crystal, space group, case, theory, ΔEf [eV]
Rb₃Ti₃P₇S₂₅, No. 173, "neutral vacancy on the S sublattice, S-rich growth, 2b site at fractional coordinates 1/3, 2/3, 0.79", r2SCAN+rVV10, 0.76